With RPBE, we obtain for a Si dangling bond back-bonded to three N atoms near the interface of Si3N4 on the polar faces of Al0.25Ga0.75N (5.1 Å into the amorphous Si3N4 from interface 2, the N face, (000-1), of Al0.25Ga0.75N against Si3N4, total charge 0, reaction: Si• + H2 → Si-H + H) (remark: one path at one site in one model; not checked against measurements) a forward energy barrier of 0.53 eV, a reverse reaction barrier of 0.05 eV and an EFS − EIS of 0.48 eV.
With DFT (r2SCAN), we obtain for Li2AgSn in Fm-3m (r2SCAN structure) (remark: the lattice has imaginary phonons at 295 K in one or more functionals) a mean Fermi velocity vF of 11.0 ×10⁵ m/s.
With r2SCAN+rVV10, we obtain for AlCl3 adsorption on Si(100)-2×1 with a single H on each atom of every dimer (intact molecule, surface coverage 0.85 nm^-2) (remark: not checked against measurements) an adsorption energy with respect to 1/2 Al2Cl6(g) of -0.02 eV.
With RPBE, we obtain for O diffusion along the Σ5 (310)[001] symmetric tilt grain boundary in bcc Mo (remark: the same calculation in r2SCAN missed its lab check) a diffusion barrier of interstitial O along [001] of 0.71 eV and a diffusion barrier of interstitial O along [1-30] of 0.85 eV.
With PBEsol (partly with r2SCAN force constants) + T-matrix and Boltzmann transport, we obtain for La_B in zinc-blende boron phosphide in F-43m (neutral charge state, relaxed off-site La configuration) (remark: the same calculation in r2SCAN missed its lab check; rough, as it's largely extrapolated to long waves; from a small supercell, whose images affect the defect strongly; the force constants are rough) a phonon thermal conductivity at room temperature and a defect density of 1 × 10²¹ cm⁻³ of 19.5 W/m-K.
Calculations on the P + Fe system (two neutral atoms in free space) (head-on approach along the lowest potential curve found, at the stated c.m. energy) with scalar-relativistic Hartree-Fock (remark: not checked against measurements) yield a distance of closest approach at 1 eV of 1.997 Å, a distance of closest approach at 3 eV of 1.765 Å, a distance of closest approach at 10 eV of 1.461 Å, a distance of closest approach at 30 eV of 1.176 Å, a distance of closest approach at 100 eV of 0.900 Å and a distance of closest approach at 300 eV of 0.685 Å.
With LAK on r2SCAN geometries, we obtain for an In atom (bonded to 5 O at 2.06 to 2.23 Å) in a-InGaZnO4 at a low density of 5.24 g/cm³ (sample 4, generated by quenching, no defect introduced) (remark: such values missed their lab check, which had only other elements; a learned potential made the glass) a QCC C_Q for In-115 of -155 MHz.
With detailed balance with unit sticking on optB88-vdW//rev-vdW-DF2, we obtain for SiI3OCH3 adsorbed on Si-terminated TaSi2(10-12) (remark: the same calculation in rev-vdW-DF2 missed its lab check on binding energies) a log10 k_des (s⁻¹) at 200 °C of 10.5, a log10 k_des (s⁻¹) at 300 °C of 11.8 and a log10 k_des (s⁻¹) at 400 °C of 12.6.